Within ωB97M-V//ωB97X-D3(BJ), gaseous InF3(CO) (name: carbonyltrifluoroindium) is found to have a weight of In-centered 5s orbitals in the fragmented anion's excess-electron orbital of 50 %, a weight of F-centered 2p orbitals in the fragmented anion's excess-electron orbital of 22 %, a weight of In-centered 5p orbitals in the fragmented anion's excess-electron orbital of 20 %, an excess-electron orbital weight outside the occupied shells of the isolated atoms (dissociated anion) of 7 % and an RMS orbital radius r_rms of the additional electron in the fragmented negative ion of 1.8 Å.